wurtzite Al0.67Sc0.33N with Gd on 12.5% of the cation sites, stress-free, one quasi-random Al26Sc16Gd6N48 cell, uniform polarization reversal through the layered hexagonal structure by r²SCAN -> switched charge density along c divided by two (P_s) 98.0 μC/cm2
wurtzite Ga0.75Sc0.25N with Gd on 12.5% of the cation sites, stress-free, one quasi-random Ga30Sc12Gd6N48 cell, uniform polarization reversal through the layered hexagonal structure by r²SCAN+rVV10 -> switched charge density along c divided by two (P_s) 107.7 μC/cm2, mean distance moved by the anions relative to the cations 1.133 Å, effective charge of an anion over its travel -3.03 e
wurtzite-type GaN with gadolinium substituted on 16.7% of the cation sites, uniform switching path through layered-hexagonal, (0001) film, ε_biax = -1%, one quasirandom Ga₄₀Gd₈N₄₈ cell by r²SCAN+rVV10 -> switched charge density along c divided by two (P_s) 125.4 μC/cm2, mean distance moved by the anions relative to the cations 1.296 Å, effective charge of an anion over its travel -2.95 e
wurtzite GaN with Sc on 16.7% of the cation sites, (0001) film at -1% biaxial strain, one quasi-random Ga40Sc8N48 cell, uniform polarization reversal through the layered hexagonal structure by r²SCAN -> switched charge density along c divided by two (P_s) 130.0 μC/cm2
wurtzite-phase ZnO, ε = -3% (biaxial), (0001) film, collective wurtzite-to-wurtzite inversion via the layered-hexagonal geometry by r²SCAN -> switched charge density along c divided by two (P_s) 98.1 μC/cm2
wurtzite-type AlN with scandium substituted on 8.33% of the cation sites, uniform switching path through layered-hexagonal, (0001) film, ε_biax = +3%, one quasirandom Al₄₄Sc₄N₄₈ cell by PBEsol -> switched charge density along c divided by two (P_s) 111.6 μC/cm2
wurtzite-type ZnO with magnesium substituted on 50% of the cation sites, uniform switching path through layered-hexagonal, (0001) film, ε_biax = -3%, one quasirandom Zn₂₄Mg₂₄O₄₈ cell by LDA -> switched charge density along c divided by two (P_s) 96.6 μC/cm2
wurtzite-type Ga₀.₇₅Sc₀.₂₅N with aluminum substituted on 33.3% of the cation sites, σ = 0, Ga₂₀Al₁₆Sc₁₂N₄₈ SQS (one configuration), homogeneous P reversal, wurtzite → h-BN-like → inverted wurtzite by r²SCAN+rVV10 -> switched charge density along c divided by two (P_s) 119.8 μC/cm2, mean distance moved by the anions relative to the cations 1.161 Å, effective charge of an anion over its travel -3.00 e
wurtzite-type Al₀.₆₇Sc₀.₃₃N with boron substituted on 16.7% of the cation sites, uniform switching path through layered-hexagonal, (0001) film, ε_biax = -1%, one quasirandom Al₂₄Sc₁₆B₈N₄₈ cell by r²SCAN+rVV10 -> switched charge density along c divided by two (P_s) 108.2 μC/cm2, mean distance moved by the anions relative to the cations 0.979 Å, effective charge of an anion over its travel -2.97 e
wurtzite-type GaN with scandium substituted on 25% of the cation sites, uniform switching path through layered-hexagonal, (0001) film, ε_biax = 0%, one quasirandom Ga₃₆Sc₁₂N₄₈ cell by LDA -> switched charge density along c divided by two (P_s) 123.6 μC/cm2
wurtzite AlN with Sc on 29.2% of the cation sites, stress-free, one quasi-random Al34Sc14N48 cell, uniform polarization reversal through the layered hexagonal structure by LDA -> switched charge density along c divided by two (P_s) 113.6 μC/cm2
wurtzite AlN with Y on 4.17% of the cation sites, stress-free, one quasi-random Al46Y2N48 cell, uniform polarization reversal through the layered hexagonal structure by PBEsol -> switched charge density along c divided by two (P_s) 130.4 μC/cm2
polar orthorhombic HfO₂ (space group Pca2₁), (001)-oriented layer strained biaxially by -2%, whole-crystal polarization flip in which oxygen goes through the planes of metal atoms, by way of Pbcm by LDA (remark: not checked against measurements) -> switched charge density along c divided by two (P_s) 67.1 μC/cm2
columnar-ordered Y-substituted wurtzite AlN (Y on 8.33% of cation sites, filled columns parallel to the c axis), zero stress, Al₄₄Y₄N₄₈ supercell, homogeneous polarization switching via the layered hexagonal phase by PBEsol -> switched charge density along c divided by two (P_s) 126.6 μC/cm2
wurtzite-type AlN with scandium substituted on 20.8% of the cation sites, σ = 0, Al₃₈Sc₁₀N₄₈ SQS (one configuration), homogeneous P reversal, wurtzite → h-BN-like → inverted wurtzite by r²SCAN -> switched charge density along c divided by two (P_s) 120.9 μC/cm2
wurtzite ZnO with Mg on 41.7% of the cation sites, stress-free, one quasi-random Zn28Mg20O48 cell, uniform polarization reversal through the layered hexagonal structure by PBEsol -> switched charge density along c divided by two (P_s) 81.6 μC/cm2